SevenNet-0 (machine-learned potential) run on Ni₂Au₃CuSn₆ (space group P3̄1m) finished: average volume per atom = 21 Å^3/atom